First-principles data

Re(CO)<sub>5</sub>Br(s), molecular crystal, space group Pnma, 4 formula units per primitive cell | PBE0-D4//rev-vdW-DF2 (remark: the same calculation in rev-vdW-DF2 missed its lab check on differences between like compounds) | E<sub>sub</sub> (no ZPE or thermal corrections): 99.0 kJ mol⁻¹ | subl. enthalpy (298 K): 94.2 kJ mol⁻¹ | D4 contribution to ΔE<sub>sub</sub> (static): 92.1 kJ mol⁻¹
solid-to-gas conversion of 1/4 W<sub>4</sub>Cl<sub>16</sub>S<sub>4</sub> into WCl<sub>4</sub>S, molecular crystal, space group P21/c, 2 formula units per primitive cell | rev-vdW-DF2 (remark: this method missed its lab check on differences between like compounds; this functional's sublimation energies depend on the pseudopotentials) | E<sub>sub</sub> (no ZPE or thermal corrections): 86.0 kJ mol⁻¹ | subl. enthalpy (298 K): 81.0 kJ mol⁻¹
solid Ga(MeCN)Cl3, molecular crystal, space group P21/c | r2SCAN-D4//rev-vdW-DF2 (remark: the same calculation in rev-vdW-DF2 missed its lab check on differences between like compounds) | E<sub>sub</sub> (no ZPE or thermal corrections): 113.3 kJ mol⁻¹ | subl. enthalpy (298 K): 108.6 kJ mol⁻¹ | D4 contribution to ΔE<sub>sub</sub> (static): 36.2 kJ mol⁻¹
sublimation 1/2 Cu2(C10H21N2)2(s) → CuC10H21N2(g) (C10H21N2 has SMILES CCC(C)N=C(C)[N-]C(C)CC), molecular crystal, space group C2/c, 2 formula units per primitive cell, an ordered model of a disordered crystal | rev-vdW-DF2 (remark: this method missed its lab check on differences between like compounds; the crystal's structure is less sure, from a coarse mesh; this functional's sublimation energies depend on the pseudopotentials) | E<sub>sub</sub> (no ZPE or thermal corrections): 286.5 kJ mol⁻¹ | subl. enthalpy (298 K): 280.9 kJ mol⁻¹
solid Sn(C12H28NP2Te2)2 (C12H28NP2Te2 has SMILES CC(C)P(=[Te])(N=P([Te-])(C(C)C)C(C)C)C(C)C), molecular crystal, space group C2/c, 4 formula units per primitive cell | r2SCAN-D4//rev-vdW-DF2 (remark: the same calculation in rev-vdW-DF2 missed its lab check on differences between like compounds) | E<sub>sub</sub> (no ZPE or thermal corrections): 192.4 kJ mol⁻¹ | sublimation enthalpy at 298 K from the static energy with a −2RT correction: 187.4 kJ mol⁻¹ | D4 contribution to ΔE<sub>sub</sub> (static): 141.4 kJ mol⁻¹
the sublimation 1/2 Al2(C2H7N2)2(Me)4(s) → AlC4H13N2(g) (C2H7N2 has SMILES CN(C)[NH-]), molecular crystal, space group P-1, 1 formula unit per primitive cell, hypothetical packing copied from the Ga analogue | r2SCAN-D4//rev-vdW-DF2 (remark: the same calculation in rev-vdW-DF2 missed its lab check on differences between like compounds) | E<sub>sub</sub> (no ZPE or thermal corrections): 158.0 kJ mol⁻¹ | subl. enthalpy (298 K): 150.5 kJ mol⁻¹
sublimation Al(C7H18N2)H3(s) → Al(C7H18N2)H3(g) (C7H18N2 has SMILES CN(C)CCCN(C)C), chain structure, space group Pbca, 8 formula units per primitive cell | r2SCAN+rVV10//rev-vdW-DF2 (remark: the same calculation in rev-vdW-DF2 missed its lab check on differences between like compounds) | E<sub>sub</sub> (no ZPE or thermal corrections): 131.4 kJ mol⁻¹ | sublimation enthalpy at 298 K from the static energy with a −2RT correction: 126.4 kJ mol⁻¹
sublimation 1/2 Al2(C7H16NO2)2(Me)4(s) → AlC9H22NO2(g) (C7H16NO2 has SMILES COCCNCC(C)(C)[O-]), molecular crystal, space group P-1, 2 formula units per primitive cell | r2SCAN+rVV10//rev-vdW-DF2 (remark: the same calculation in rev-vdW-DF2 missed its lab check on differences between like compounds) | E<sub>sub</sub> (no ZPE or thermal corrections): 145.8 kJ mol⁻¹ | sublimation enthalpy at 298 K from the static energy with a −2RT correction: 140.8 kJ mol⁻¹
sublimation Ga2(tBu-dad)2H2(s) → Ga2(tBu-dad)2H2(g), molecular crystal, space group P21/c, 2 formula units per primitive cell, an ordered model of a disordered crystal | r2SCAN-D4//rev-vdW-DF2 (remark: the same calculation in rev-vdW-DF2 missed its lab check on differences between like compounds) | E<sub>sub</sub> (no ZPE or thermal corrections): 120.6 kJ mol⁻¹ | sublimation enthalpy at 298 K from the static energy with a −2RT correction: 115.6 kJ mol⁻¹ | D4 contribution to ΔE<sub>sub</sub> (static): 89.3 kJ mol⁻¹
sublimation of ZrF<sub>4</sub>, framework structure, space group P42/m, 8 formula units per primitive cell | r2SCAN+rVV10//rev-vdW-DF2 (remark: the same calculation in rev-vdW-DF2 missed its lab check on differences between like compounds) | E<sub>sub</sub> (no ZPE or thermal corrections): 261.7 kJ mol⁻¹ | subl. enthalpy (298 K): 257.3 kJ mol⁻¹
sublimation 1/2 Cu2(iPr-amd)2(s) → CuC8H17N2(g), molecular crystal, space group C2/c, 4 formula units per primitive cell | PBE0-D4//rev-vdW-DF2 (remark: the same calculation in rev-vdW-DF2 missed its lab check on differences between like compounds) | E<sub>sub</sub> (no ZPE or thermal corrections): 274.9 kJ mol⁻¹ | subl. enthalpy (298 K): 267.2 kJ mol⁻¹
sublimation 1/2 Cu2(C9H19N2O)2(s) → CuC9H19N2O(g) (C9H19N2O has SMILES CCOC(=NC(C)C)[N-]C(C)C), molecular crystal, space group P21/c, 2 formula units per primitive cell | rev-vdW-DF2 (remark: this method missed its lab check on differences between like compounds; this functional's sublimation energies depend on the pseudopotentials) | E<sub>sub</sub> (no ZPE or thermal corrections): 303.6 kJ mol⁻¹ | subl. enthalpy (298 K): 296.8 kJ mol⁻¹